the gas-phase dissociative electron attachment e⁻ + SiF2I2 → SiF2I + I⁻ by B2GP-PLYP-D3(BJ)//ωB97X-D3(BJ) (remark: not checked against measurements) -> thermochemical reaction threshold ΔE(0 K) 0.23 eV